Simulation summary

## V2W2Al (C2/m)
r²SCAN results
bulk modulus (K): 201 GPa

## La2Ag2Al (C2/m)
r²SCAN results
bulk modulus (K): 53.8 GPa

## NdCoIn5 (P4/mmm)
r²SCAN results
bulk modulus (K): 69.1 GPa

## Sr13Ir2 (P-1)
r²SCAN results
bulk modulus (K): 13.3 GPa

## SrSF (C2/m)
r²SCAN results
bulk modulus (K): 49.2 GPa